Formula  Space group  Functional  Average volume per atom [Å^3/atom]
SrCaS2  P4/mmm  r²SCAN+D3(BJ)  25
La2Au  Immm  BEEF-vdW  34